Simulation summary

formula & system & theory & remark & result \\
\hline
amorphous 3:1:1 indium-gallium-zinc oxide & 11 non-hydroxyl O atoms (those within 4 Å of the defect) at interstitial H (charge +1; as a hydroxyl; nearest metals Ga at 2.6 Å, In at 2.6 Å, In at 2.6 Å, In at 3.0 Å and Zn at 3.2 Å) & r2SCAN meta-GGA & not checked against measurements; a learned potential made the glass; without the cell's charged background, about 0.2 eV higher per unit of positive charge & mean initial-state O 1s binding-energy shift (relative to the same atoms without the defect) 0.15 eV \\
amorphous 1:2:1 indium-gallium-zinc oxide & 12 O atoms (those within 4 Å of the defect) at an O vacancy (charge +2; the missing O was bonded to 2 Ga and 1 Zn; nearest metals Zn at 2.2 Å, Ga at 2.3 Å, Ga at 2.6 Å, Zn at 3.3 Å and Zn at 3.5 Å) & r2SCAN meta-GGA & not checked against measurements; a learned potential made the glass; without the cell's charged background, about 0.2 eV higher per unit of positive charge & mean initial-state O 1s binding-energy shift (relative to the same atoms without the defect) 0.19 eV \\
amorphous In-Ga-Zn oxide (In:Ga:Zn = 2:2:1) & 10 non-hydroxyl O atoms (those within 4 Å of the defect) at interstitial H (charge +1; as a hydroxyl; nearest metals Ga at 2.5 Å, In at 2.7 Å, Ga at 2.8 Å, Zn at 2.8 Å and In at 2.9 Å) & r2SCAN meta-GGA & not checked against measurements; a learned potential made the glass; without the cell's charged background, about 0.2 eV higher per unit of positive charge & mean initial-state O 1s binding-energy shift (relative to the same atoms without the defect) 0.15 eV \\
amorphous 3:2:1 indium-gallium-zinc oxide & 10 O atoms (those within 4 Å of the defect) at interstitial H (charge -1; as H on metal; nearest metals In at 1.9 Å, In at 2.0 Å, Ga at 2.8 Å, Ga at 3.0 Å and In at 3.5 Å) & r2SCAN meta-GGA & not checked against measurements; a learned potential made the glass; the structure isn't a minimum in HSE06; usually not the lowest form at this charge; without the cell's charged background, about 0.2 eV higher per unit of positive charge & mean initial-state O 1s binding-energy shift (relative to the same atoms without the defect) -0.03 eV \\
InGaZnO4 (amorphous, quench rate = 270 K/ps) & 10 non-hydroxyl O atoms (those within 4 Å of the defect) at interstitial H (charge -1; as a hydroxyl; nearest metals Ga at 2.5 Å, Zn at 2.6 Å, Ga at 2.6 Å, In at 2.8 Å and Ga at 3.0 Å) & r2SCAN meta-GGA & not checked against measurements; a learned potential made the glass; metals trap two of the electrons, and in HSE06 such forms are almost never as stable as charge +1; includes a lasting rearrangement of the glass; without the cell's charged background, about 0.2 eV higher per unit of positive charge & mean initial-state O 1s binding-energy shift (relative to the same atoms without the defect) 0.14 eV \\
amorphous 4:2:3 indium-gallium-zinc oxide & 12 O atoms (those within 4 Å of the defect) at an O vacancy holding one H (charge -1; as H on metal; the missing O was bonded to 2 In and 1 Ga; nearest metals Ga at 1.7 Å, In at 2.1 Å, Zn at 2.7 Å, In at 3.4 Å and Zn at 3.5 Å) & r2SCAN meta-GGA & not checked against measurements; a learned potential made the glass; it may ionize in a larger cell; metals trap two of the electrons, and in HSE06 such forms are almost never as stable as charge +1; includes a lasting rearrangement of the glass; without the cell's charged background, about 0.2 eV higher per unit of positive charge & mean initial-state O 1s binding-energy shift (relative to the same atoms without the defect) -0.15 eV \\
amorphous In2O3 & 10 O atoms (those within 4 Å of the defect) at interstitial H (charge -1; as H on metal; nearest metals In at 1.8 Å, In at 1.9 Å, In at 2.8 Å, In at 2.9 Å and In at 3.5 Å) & r2SCAN meta-GGA & not checked against measurements; a learned potential made the glass; usually not the lowest form at this charge; without the cell's charged background, about 0.2 eV higher per unit of positive charge & mean initial-state O 1s binding-energy shift (relative to the same atoms without the defect) -0.07 eV \\
amorphous 4:1:1 indium-gallium-zinc oxide & 16 O atoms (those within 4 Å of the defect) at an O vacancy holding one H (charge +1; as H on metal; the missing O was bonded to 4 In; nearest metals In at 2.0 Å, In at 2.1 Å, In at 2.2 Å, In at 2.8 Å and In at 3.7 Å) & r2SCAN meta-GGA & not checked against measurements; a learned potential made the glass; without the cell's charged background, about 0.2 eV higher per unit of positive charge & mean initial-state O 1s binding-energy shift (relative to the same atoms without the defect) 0.16 eV \\
amorphous Ga-Zn-O with Ga:Zn = 1:2 & 14 O atoms (those within 4 Å of the defect) at an O vacancy (charge +2; the missing O was bonded to 1 Ga and 2 Zn; nearest metals Zn at 2.5 Å, Zn at 2.5 Å, Ga at 2.9 Å, Ga at 3.1 Å and Ga at 3.4 Å) & r2SCAN meta-GGA & not checked against measurements; a learned potential made the glass; includes a lasting rearrangement of the glass; without the cell's charged background, about 0.2 eV higher per unit of positive charge & mean initial-state O 1s binding-energy shift (relative to the same atoms without the defect) 0.08 eV \\
amorphous In-Ga-O with In:Ga = 1:1 & 14 O atoms (those within 4 Å of the defect) at an O vacancy (charge 0; the missing O was bonded to 3 In and 1 Ga; nearest metals Ga at 1.8 Å, In at 1.8 Å, In at 2.2 Å, In at 2.5 Å and Ga at 3.3 Å) & r2SCAN meta-GGA & not checked against measurements; a learned potential made the glass & mean initial-state O 1s binding-energy shift (relative to the same atoms without the defect) 0.02 eV \\
amorphous Ga-Zn-O with Ga:Zn = 5:1 & 13 non-hydroxyl O atoms (those within 4 Å of the defect) at interstitial H (charge -1; as a hydroxyl; nearest metals Ga at 2.4 Å, Ga at 2.6 Å, Ga at 2.6 Å, Ga at 2.8 Å and Zn at 2.8 Å) & r2SCAN meta-GGA & not checked against measurements; a learned potential made the glass; it may ionize in a larger cell; metals trap two of the electrons, and in HSE06 such forms are almost never as stable as charge +1; includes a lasting rearrangement of the glass; without the cell's charged background, about 0.2 eV higher per unit of positive charge & mean initial-state O 1s binding-energy shift (relative to the same atoms without the defect) -0.08 eV \\
amorphous In-Zn-O with In:Zn = 1:3 & 13 O atoms (those within 4 Å of the defect) at an O vacancy (charge 0; the missing O was bonded to 2 In and 2 Zn; nearest metals In at 1.7 Å, Zn at 2.3 Å, In at 2.5 Å, Zn at 2.6 Å and Zn at 3.1 Å) & r2SCAN meta-GGA & not checked against measurements; a learned potential made the glass; it may ionize in a larger cell; includes a lasting rearrangement of the glass & mean initial-state O 1s binding-energy shift (relative to the same atoms without the defect) -0.13 eV \\
a-Al2O3 between tungsten (110) contacts & model's 2 O atoms bonded to two Al and one W in the amorphous Al2O3 in a stack & PBEsol on r2SCAN geometries & atoms' shifts narrowly missed their lab check; one small model of the interface; the stack has a lower, rebuilt form; the shift's zero is unsure by a few tenths of an eV & mean initial-state O 1s binding-energy shift (relative to the mean line 3 to 5.5 Å from the metal in the amorphous Al2O3) -0.27 eV; lowest initial-state O 1s binding-energy shift (relative to the mean line 3 to 5.5 Å from the metal in the amorphous Al2O3) -0.27 eV; highest initial-state O 1s binding-energy shift (relative to the mean line 3 to 5.5 Å from the metal in the amorphous Al2O3) -0.27 eV \\
amorphous In-Ga-Zn oxide (In:Ga:Zn = 1:1:2) & 11 O atoms (those within 4 Å of the defect) at interstitial H (charge -1; as H on metal; nearest metals Ga at 1.6 Å, Ga at 2.4 Å, In at 2.4 Å, Zn at 2.5 Å and Zn at 3.2 Å) & r2SCAN meta-GGA & not checked against measurements; a learned potential made the glass; usually not the lowest form at this charge; without the cell's charged background, about 0.2 eV higher per unit of positive charge & mean initial-state O 1s binding-energy shift (relative to the same atoms without the defect) -0.07 eV \\
amorphous 1:3:6 indium-gallium-zinc oxide & 13 non-hydroxyl O atoms (those within 4 Å of the defect) at interstitial H (charge -1; as a hydroxyl; nearest metals Ga at 2.4 Å, Zn at 2.6 Å, In at 2.7 Å, In at 2.7 Å and Zn at 3.0 Å) & r2SCAN meta-GGA & not checked against measurements; a learned potential made the glass; metals trap two of the electrons, and in HSE06 such forms are almost never as stable as charge +1; without the cell's charged background, about 0.2 eV higher per unit of positive charge & mean initial-state O 1s binding-energy shift (relative to the same atoms without the defect) 0.00 eV \\
amorphous 3:1:2 indium-gallium-zinc oxide & 12 O atoms (those within 4 Å of the defect) at an O vacancy (charge 0; the missing O was bonded to 3 In and 1 Zn; nearest metals Zn at 1.6 Å, In at 1.9 Å, In at 2.5 Å, In at 2.9 Å and In at 3.1 Å) & r2SCAN meta-GGA & not checked against measurements; a learned potential made the glass; it may ionize in a larger cell & mean initial-state O 1s binding-energy shift (relative to the same atoms without the defect) -0.06 eV \\
a-ZrO2 on a-SiO2 & model's 20 O atoms bonded to four Zr in the amorphous ZrO2 in a stack & PBEsol on HSE06 geometries & atoms' shifts narrowly missed their lab check; one small model of the interface & mean initial-state O 1s binding-energy shift (relative to the mean line inside the amorphous ZrO2) 0.16 eV; lowest initial-state O 1s binding-energy shift (relative to the mean line inside the amorphous ZrO2) -0.22 eV; highest initial-state O 1s binding-energy shift (relative to the mean line inside the amorphous ZrO2) 0.47 eV \\
amorphous In-Zn oxide (In:Zn = 2:1) & 14 O atoms (those within 4 Å of the defect) at an O vacancy holding one H (charge +1; as H on metal; the missing O was bonded to 3 In; nearest metals In at 2.0 Å, In at 2.1 Å, In at 2.8 Å, In at 3.3 Å and In at 3.7 Å) & r2SCAN meta-GGA & not checked against measurements; a learned potential made the glass; without the cell's charged background, about 0.2 eV higher per unit of positive charge & mean initial-state O 1s binding-energy shift (relative to the same atoms without the defect) 0.09 eV \\
amorphous 5:1:6 indium-gallium-zinc oxide & 17 O atoms (those within 4 Å of the defect) at an O vacancy holding two H (charge 0; as two H on metals; the missing O was bonded to 1 In and 3 Zn; nearest metals Zn at 1.9 Å, Zn at 1.9 Å, In at 2.1 Å, Zn at 2.2 Å and In at 3.6 Å) & r2SCAN meta-GGA & not checked against measurements; a learned potential made the glass & mean initial-state O 1s binding-energy shift (relative to the same atoms without the defect) 0.03 eV \\
amorphous In-Ga-Zn oxide (In:Ga:Zn = 10:1:1) & 11 non-hydroxyl O atoms (those within 4 Å of the defect) at interstitial H (charge -1; as a hydroxyl; nearest metals In at 2.5 Å, In at 2.6 Å, In at 2.8 Å, In at 2.8 Å and Zn at 3.4 Å) & r2SCAN meta-GGA & not checked against measurements; a learned potential made the glass; it may ionize in a larger cell; metals trap two of the electrons, and in HSE06 such forms are almost never as stable as charge +1; without the cell's charged background, about 0.2 eV higher per unit of positive charge & mean initial-state O 1s binding-energy shift (relative to the same atoms without the defect) -0.06 eV \\
model 2 of an amorphous SiO2 film on amorphous InGaZnO4 & model's 3 O atoms bonded to two Zn and one In in the amorphous InGaZnO4 in a stack & PBEsol on HSE06 geometries & atoms' shifts narrowly missed their lab check; one small model of the interface & mean initial-state O 1s binding-energy shift (relative to the mean line inside the amorphous InGaZnO4) -0.24 eV; lowest initial-state O 1s binding-energy shift (relative to the mean line inside the amorphous InGaZnO4) -0.55 eV; highest initial-state O 1s binding-energy shift (relative to the mean line inside the amorphous InGaZnO4) 0.21 eV \\
amorphous In-Zn-O with In:Zn = 1:1 & 12 non-hydroxyl O atoms (those within 4 Å of the defect) at interstitial H (charge -1; as a hydroxyl; nearest metals Zn at 2.4 Å, Zn at 2.4 Å, Zn at 2.5 Å, In at 2.7 Å and In at 3.0 Å) & r2SCAN meta-GGA & not checked against measurements; a learned potential made the glass; it may ionize in a larger cell; metals trap two of the electrons, and in HSE06 such forms are almost never as stable as charge +1; without the cell's charged background, about 0.2 eV higher per unit of positive charge & mean initial-state O 1s binding-energy shift (relative to the same atoms without the defect) -0.12 eV \\
SiO2 on GaN(1-100) & model's 14 O atoms bonded to one Ga and one Si in the amorphous SiO2 in a stack & PBEsol on HSE06 geometries & atoms' shifts narrowly missed their lab check; one small model of the interface & mean initial-state O 1s binding-energy shift (relative to the mean line inside the amorphous SiO2) -0.31 eV; lowest initial-state O 1s binding-energy shift (relative to the mean line inside the amorphous SiO2) -0.71 eV; highest initial-state O 1s binding-energy shift (relative to the mean line inside the amorphous SiO2) -0.14 eV \\
amorphous 2:1:2 indium-gallium-zinc oxide & 10 O atoms (those within 4 Å of the defect) at interstitial H (charge -1; as H on metal; nearest metals Zn at 1.6 Å, Zn at 1.7 Å, Ga at 2.8 Å, Zn at 3.3 Å and Ga at 3.3 Å) & r2SCAN meta-GGA & not checked against measurements; a learned potential made the glass; usually not the lowest form at this charge; without the cell's charged background, about 0.2 eV higher per unit of positive charge & mean initial-state O 1s binding-energy shift (relative to the same atoms without the defect) 0.04 eV \\
a-Al2O3 on (-201)-oriented β-Ga2O3 & model's 3 O atoms bonded to four Al in the amorphous Al2O3 in a stack & PBEsol on HSE06 geometries & atoms' shifts narrowly missed their lab check; one small model of the interface; the glass has partly ordered; includes this model's interface dipole & mean initial-state O 1s binding-energy shift (relative to the mean line inside the β-Ga2O3) -0.85 eV; lowest initial-state O 1s binding-energy shift (relative to the mean line inside the β-Ga2O3) -1.25 eV; highest initial-state O 1s binding-energy shift (relative to the mean line inside the β-Ga2O3) -0.56 eV \\
amorphous In-Ga-Zn oxide (In:Ga:Zn = 1:4:1) & 13 non-hydroxyl O atoms (those within 4 Å of the defect) at interstitial H (charge -1; as a hydroxyl; nearest metals Ga at 2.4 Å, In at 2.4 Å, Ga at 2.6 Å, Ga at 2.7 Å and Ga at 3.3 Å) & r2SCAN meta-GGA & not checked against measurements; a learned potential made the glass; metals trap two of the electrons, and in HSE06 such forms are almost never as stable as charge +1; includes a lasting rearrangement of the glass; without the cell's charged background, about 0.2 eV higher per unit of positive charge & mean initial-state O 1s binding-energy shift (relative to the same atoms without the defect) -0.05 eV \\
amorphous In-Ga-O with In:Ga = 3:1 & 108 O atoms, no defects, quench #2 & r2SCAN meta-GGA & not checked against measurements; a learned potential made the glass & mean initial-state O 1s binding-energy shift (of the 20 bonded to 2 In and 1 Ga, relative to the mean of all) -0.20 eV; mean initial-state O 1s binding-energy shift (of the 3 bonded to 2 In and 2 Ga, relative to the mean of all) 0.28 eV; mean initial-state O 1s binding-energy shift (of the 22 bonded to 3 In, relative to the mean of all) -0.23 eV; mean initial-state O 1s binding-energy shift (of the 26 bonded to 3 In and 1 Ga, relative to the mean of all) 0.24 eV; mean initial-state O 1s binding-energy shift (of the 25 bonded to 4 In, relative to the mean of all) 0.02 eV; mean initial-state O 1s binding-energy shift (of the 10 bonded to 1 In and 2 Ga, relative to the mean of all) 0.08 eV \\
amorphous 5:1:3 indium-gallium-zinc oxide & 13 O atoms (those within 4 Å of the defect) at an O vacancy (charge +2; the missing O was bonded to 2 In and 1 Zn; nearest metals Zn at 2.2 Å, In at 2.3 Å, In at 2.7 Å, Zn at 3.2 Å and In at 3.3 Å) & r2SCAN meta-GGA & not checked against measurements; a learned potential made the glass; without the cell's charged background, about 0.2 eV higher per unit of positive charge & mean initial-state O 1s binding-energy shift (relative to the same atoms without the defect) 0.21 eV \\
o-Hf0.5Zr0.5O2(100) on a-Al2O3 & model's 20 O atoms bonded to two Zr and one Hf in the orthorhombic Hf0.5Zr0.5O2 in a stack & PBEsol on HSE06 geometries & atoms' shifts narrowly missed their lab check; one small model of the interface; the alloy is an ordered stand-in & mean initial-state O 1s binding-energy shift (relative to the mean line inside the orthorhombic Hf0.5Zr0.5O2) -0.17 eV; lowest initial-state O 1s binding-energy shift (relative to the mean line inside the orthorhombic Hf0.5Zr0.5O2) -0.45 eV; highest initial-state O 1s binding-energy shift (relative to the mean line inside the orthorhombic Hf0.5Zr0.5O2) 0.03 eV \\
amorphous 2:3:1 indium-gallium-zinc oxide & 13 non-hydroxyl O atoms (those within 4 Å of the defect) at interstitial H (charge +1; as a hydroxyl; nearest metals Ga at 2.4 Å, Ga at 2.7 Å, In at 2.7 Å, Zn at 2.8 Å and Ga at 2.9 Å) & r2SCAN meta-GGA & not checked against measurements; a learned potential made the glass; without the cell's charged background, about 0.2 eV higher per unit of positive charge & mean initial-state O 1s binding-energy shift (relative to the same atoms without the defect) 0.14 eV \\
Hf0.5Zr0.5O2/SiO2 on Si(001) & model's 4 O atoms bonded to three Zr and one Hf in the amorphous Hf0.5Zr0.5O2 in a stack & PBEsol on HSE06 geometries & atoms' shifts narrowly missed their lab check; one small model of the interface; includes this model's interface dipole & mean initial-state O 1s binding-energy shift (relative to the mean line inside the amorphous SiO2 on the channel's upper face) -0.03 eV; lowest initial-state O 1s binding-energy shift (relative to the mean line inside the amorphous SiO2 on the channel's upper face) -0.25 eV; highest initial-state O 1s binding-energy shift (relative to the mean line inside the amorphous SiO2 on the channel's upper face) 0.22 eV \\
a-HfO2 on a-InGaZnO4 & model's 3 O atoms bonded to three Hf and one Zn in the amorphous HfO2 in a stack & PBEsol on HSE06 geometries & atoms' shifts narrowly missed their lab check; one small model of the interface; the band offset between the layers probably has the wrong sign & mean initial-state O 1s binding-energy shift (relative to the mean line inside the amorphous InGaZnO4) -0.49 eV; lowest initial-state O 1s binding-energy shift (relative to the mean line inside the amorphous InGaZnO4) -0.73 eV; highest initial-state O 1s binding-energy shift (relative to the mean line inside the amorphous InGaZnO4) -0.34 eV \\